Computed values

* ZnS (zinc sulphide) [No. 216], perfect 60° dislocation, Burgers vector 1/2⟨110⟩, line along ⟨110⟩, glide plane (111), lowest core structure found, dipole array with cores 18 Å apart: r²SCAN (remark: not checked against measurements) shortest Zn-S bond length at the Zn core 2.23 angstrom, maximum Zn–S bond length at the Zn core 2.52 angstrom, shortest Zn-Zn bond length at the Zn core 2.48 angstrom, length of the most extended zinc–zinc bond at the zinc core 2.54 angstrom